Computed values

[HSE06] Ag2InGaSSe3 [#1]: atomic volume = 25.8 Å^3/atom
[HSE06] VMn2 [I4/mmm]: atomic volume = 11.2 Å^3/atom